* pseudobrookite MgTi2O5: AM05 C33 252 GPa, C44 77.2 GPa, C66 51.6 GPa